Simulation summary

1. thermal ALD of Mo on Mo(110) from Mo(CH2CHCH2)Cp(CO)2, then chd, doses: 10 Pa for 2 s then 100 Pa for 10 s, with 5 s purges, chd: 1,3-cyclohexadiene: a mean-field microkinetic model on optB88-vdW//rev-vdW-DF2 (worse than guessing on published processes) (remark: this model missed its lab check; the precursor already loosens a ligand as it lands; the model has no sink for the precursor's carbon, so any that stays limits growth; no growth of Mo, with solid C favoured; that may be false, as this functional puts deposition too far uphill) net per-cycle Mo growth at 100 °C 0.00 atoms/nm², net per-cycle Mo growth at 200 °C 0.00 atoms/nm², net per-cycle Mo growth at 300 °C 0.00 atoms/nm², net per-cycle Mo growth at 400 °C 0.00 atoms/nm²
2. thermal ALD of MoSi2 on Si-terminated tetragonal MoSi2(112) from MoO2Br2, then Si2Cl6, then H2, doses: 10 Pa for 2 s then 100 Pa for 10 s then 100 Pa for 10 s, with 5 s purges: a mean-field microkinetic model on RPBE//rev-vdW-DF2 (worse than guessing on published processes) (remark: this model missed its lab check; some by-products' volatility is assumed; saturation is unsure, as dense layers rebuild the surface; no growth of MoSi2, with solid SiO2 favoured; that may be false, as this functional puts deposition too far uphill) net per-cycle Mo growth at 200 °C 0.00 atoms/nm², net per-cycle Si growth at 200 °C 0.00 atoms/nm², net per-cycle Mo growth at 300 °C 0.00 atoms/nm², net per-cycle Si growth at 300 °C 0.00 atoms/nm²